DFT results

crystal & space group & method & result \\
\hline
NiMn₃Hf₄ & P2/m & DFT-r2SCAN & plasma frequency 2.32 eV; Fermi-surface rms average of v_F 2.11 ×10⁵ m/s; ρ_0λ product 21.2 ×10⁻¹⁶ Ω m²; lowest Drude plasma frequency 1.59 eV; highest plasma frequency ω_p in any direction 3.14 eV; ρλ product along the best axis 12.9 ×10⁻¹⁶ Ω m² \\
Lu₄Ba₃O₉ & R32 & DFT-r2SCAN & modulus of elasticity in shear 58.3 GPa; E-modulus 150 GPa; Poisson coefficient 0.29; density ρ 8.06 g/cm^3; bulk modulus 118 GPa; universal anisotropy 0.40 \\
TbTlSe₂ & R3̄m & r2SCAN+rVV10 shifted to the HSE06 gap & n(0) 2.76; clamped-ion dielectric permittivity ε(∞) 7.60; refractive index at 589 nm 3.03; long-wavelength refractive-index anisotropy 0.090; optical anisotropy Δn (589 nm) 0.118; photon energy at which the direct absorption coefficient reaches 1 μm⁻¹ 2.74 eV \\
HgRb₂Se₂ & Ibam & r2SCAN+rVV10 shifted to the HSE06 gap & n(0) 2.20; clamped-ion dielectric permittivity ε(∞) 4.86; refractive index at 589 nm 2.46; long-wavelength refractive-index anisotropy 0.135; optical anisotropy Δn (589 nm) 0.143; photon energy at which the direct absorption coefficient reaches 1 μm⁻¹ 2.26 eV \\
Sc2IrAgGa4 & Amm2 & DFT-r2SCAN & Ga 4s PDOS per atom integrated over occupied states 1.1; gallium 4s band centre (filled states only, Fermi level at zero) -6.99 eV; Ga 4p PDOS per atom integrated over occupied states 2.4; gallium 4p band centre (filled states only, Fermi level at zero) -3.35 eV \\
BiCrPaO5 & C2/c & r2SCAN+U & energy above the hull (EAH) 364 meV atom⁻¹; density ρ 7.45 g/cm^3; energy of formation including the spin-orbit interaction -2.393 eV atom⁻¹ \\
Os₂BiO₆ & C2/c & DFT-r2SCAN & magnetic moment per atom 0.0 μ_B/atom \\
Ir₃CaGe₂ & P6/mmm & DFT-r2SCAN & plasma frequency 5.93 eV; Fermi-surface rms average of v_F 7.75 ×10⁵ m/s; ρ_0λ product 11.9 ×10⁻¹⁶ Ω m²; lowest Drude plasma frequency 3.19 eV; highest plasma frequency ω_p in any direction 9.23 eV; ρλ product along the best axis 5.32 ×10⁻¹⁶ Ω m² \\
Ta₂Zr₃C₅ & R3̄m & DFT-r2SCAN & bare Drude plasma energy 5.16 eV; position of the lowest plasmon resonance 17.62 eV; solar absorptance at zero transmittance 49 %; luminous transmittance of a 10 nm thick film 49 %; spectral extent of optical hyperbolicity 0.00 eV; average imaginary part of the interband relative permittivity (800–2500 nm) 12 \\
PuLiCs₂Br₆ & P3̄m1 & r2SCAN+rVV10 & ab-plane effective electron mass 37 m0 \\
ZnPt₉Mg₂ & P4/mmm & DFT-r2SCAN & modulus of elasticity in shear 82.6 GPa; E-modulus 220 GPa; Poisson coefficient 0.33; density ρ 17.2 g/cm^3; bulk modulus 214 GPa; universal anisotropy 0.60 \\
Zn₂RhSr₃ & Pnma & DFT-r2SCAN & resistivity–mean free path product along the worst axis 60.9 ×10⁻¹⁶ Ω m² \\